DFT results

cubic HfZrMoCu (space group F-43m), constrained to the HfZrMoIr lattice by DFT-HSE06 -> lowest optical phonon at the zone centre (negative if imaginary) 153.7 cm⁻¹
monoclinic Ta2GeSi3 (space group Cm) by MACE-MPA-0 (machine-learned potential) -> lowest optical phonon at the zone centre (negative if imaginary) 107.7 cm⁻¹